1. rhombohedral ordered OsSi₀.₇₅Ge₀.₂₅ (R3): DFT-HSE06 mass density 13.92 g/cc, nearest-neighbor distance averaged over all atoms 2.381 Å, lattice parameter a 6.732 Å, c-axis lattice parameter 8.367 Å, mean bond length at the Ge site for 4-fold coordination 2.447 Å, mean bond length at the Si site for 4-fold coordination 2.402 Å
2. Pd2NiGe4 (R-3m), (11-20) surface, 3.9 Å film: DFT-r2SCAN specific surface energy 1.00 J/m^2
3. VCr2Fe6 (Immm): DFT-PBEsol (remark: doubtful) average volume per atom 11.1 Å³/atom
4. (110) orthorhombic Pd₄MoNb surface (Pmmm), 4.5 Å film: DFT-PBEsol average DOS within approximately ±0.2 eV of the Fermi level 0.868 states/eV per atom
5. NaZn7O8 (P-4m2), far pair: DFT-r2SCAN (remark: doubtful) pair interaction energy (negative = attractive) 0.207 eV
6. (100) orthorhombic Ga₃In₂AsSb₄ surface (Imm2), 6.6 Å film: DFT-HSE06 EA 4.38 eV
7. Ga3AlP3Sb (R3m), neutral P-on-Ga antisite (next to 4 P), 32-atom cell, from the pure elements: DFT-HSE06 (remark: doubtful: it includes the strain energy of another functional's geometry) E_form 3.03 eV
8. CsLaPbF6 (P3), neutral Li interstitial, 27-atom cell: DFT-PBEsol net spin magnetization integrated over the cell 1 Bohr magnetons, largest atomic spin magnetic moment 0.123 Bohr magnetons
9. Ca2Mn3NiAs4 (P-4m2): DFT-PBEsol (remark: doubtful) average DOS within approximately ±0.4 eV of the Fermi level 0.864 states/eV per atom
10. orthorhombic V₃NbTa₄C₈ (Pmm2), substitutional boron impurity at the carbon site (site 4 of 6), 1 in 16: r2SCAN+SOC substitution energy 0.28 eV
11. HgP2 (Cm), (11-20) surface, 10.0 Å film: DFT-r2SCAN specific surface energy 0.43 J/m^2
12. (100) tetragonal Zn₂Ag₂Sr surface (P4/nmm), 6.7 Å film: HISS (remark: doubtful: it includes the strain energy of another functional's geometry) specific surface energy 0.71 J/m^2